Simulation summary

HSE06 run on Sc substituting for Hf near the a-HfO2/a-SiO2 interface, within a-HfO2, 0.0 Å beyond interface 2, first shell of 7 O (remark: one site in one model; this method missed its lab check) finished: isotropic O-17 hyperfine coupling of the atom with the most spin (charge state 0) = -39.1 MHz